Calculated properties

We ran DFT-HSE06 on YO2 [C2/m] (remark: doubtful: it includes the strain energy of another functional's geometry) and found that its E_f is -3.15 eV atom⁻¹.
As measured, Cu3AsS4 (enargite, Pmn21) has a density of 4.5 g/cm³. We ran DFT-r2SCAN on Cu3AsS4 [Pm] and found that its unit-cell parameter a is 6.004 Å, its b is 4.033 Å, its cell length c is 6.069 Å, its crystal density is 4.451 g/cm^3, its mean NN distance is 2.254 Å and its lattice angle β of the conventional cell is 91.67 °.
We ran DFT-r2SCAN on Ti3Mo2C2N3 [R3m] (at 16 GPa) and found that its mean atomic volume is 9.5 Å3/atom.
We ran DFT-HSE06 on La3NbO7 [Cmcm] (uniaxially strained by +0.8% along [010]) and found that its largest Nb–ligand distance in the first coordination shell is 1.994 Å and its average lateral strain is -0.162 %.
We ran r²SCAN+D3(BJ) on ScSiTe3 [R-3] and found that its direction-averaged hole mass mh (harmonic mean) is 0.318 m₀.
We ran DFT-r2SCAN on rocksalt hafnium mononitride [Fm-3m] and found that its DOS within ~0.2 eV of EF is 0.293 states/eV per atom and its ⟨vF⟩ is 11.21 10⁵ m/s.
When CaCoRh4P2 [Immm] is calculated with DFT-HSE06, the computed Eg is 0.00 eV.
We ran DFT-PBEsol on ordered K1.5Na0.5AuAs [Pm] and found that its E_f is -0.46 eV atom⁻¹.
When AlNiO3 [R3c] is calculated with DFT-PBEsol, the K0 is 238 GPa.
When HfMn2Ni9 [I4/mmm] (ordered, space group I4/mmm, 67% unlike pairs) is calculated with r²SCAN+rVV10, the DOS within ~0.4 eV of EF is 0.581 states/eV per atom, the spin polarisation near the Fermi level is -26.53 % and the largest single-site spin moment (m_max) is 3.719 Bohr magnetons.
We ran DFT-PBEsol on BeHg3S2Se2 [R3m] and found that its minimum optical phonon frequency ω_min at the Γ point (imaginary modes negative) is 17.61 1/cm.
We ran AM05 on Ni2AgAl3 [P3m1] and found that its mean atomic volume is 13.7 Å3/atom.